monoclinic GeBiTe3 [C2/m] / PET-OMat-S (machine-learned potential) / enthalpy of formation: -0.12 eV/atom
Ag8SbAs2 [C2/m] / r2SCAN+SOC (remark: doubtful: it includes the strain energy of another functional's geometry) / enthalpy of formation: 0.11 eV/atom
tetragonal NbRh8 [I4/mmm] / r2SCAN / enthalpy of formation: -0.24 eV/atom
orthorhombic MoWTl2O8 [Immm] / LAK (remark: doubtful: it includes the strain energy of another functional's geometry) / enthalpy of formation: -1.58 eV/atom